Simulation summary

Within optB86b-vdW, a 4-layer stack of GaS in AbbA BccB AbbA BccB stacking (sites lettered from the bottom, anions in capitals) (remark: not checked against measurements) is found to have a VBM relative to the vacuum level above of -5.893 eV and a conduction-band minimum (CBM) measured from the upper-surface vacuum level of -4.099 eV. Within PBE0-D3(BJ)//ωB97X-D3(BJ), gaseous Ru(OAc) (name: (acetato)ruthenium) (remark: not checked against measurements; not a one-electron transition, so may not be a spectrum's first strong band) is found to have an electron affinity at the fixed neutral geometry of 0.87 eV and a vertical detachment energy of the anion of 1.27 eV. Within r²SCAN, the S(Si) defect in diamond cubic Si (Fd3̄m, cubic) (lowest formation energy configuration for each q) is found to have a relaxation volume for q = +2, EF at the VBM of 0.4 Å^3, a relaxation volume ΔV_rel of the +2 charge state, Fermi energy at the conduction band edge of -5.3 Å^3, a change in formation energy per unit tensile biaxial strain in the (001) plane for charge state +2 with the Fermi level at the valence band maximum of -3 meV/% and a strain coefficient of the formation energy for uniaxial stress along [110], tension positive, charge state q = +2, EF = VBM of -1 meV/%. Within transition-state theory on r2SCAN-D4//PBE0-D3(BJ), the gas-phase reaction InMe2(O2CH) → InHMe2 + CO2 (remark: not checked against measurements) is found to have a log10(k∞/s⁻¹) at 200 °C of -1.5, a log10(k∞/s⁻¹) at 300 °C of 1.2 and a log10(k∞/s⁻¹) at 400 °C of 3.0.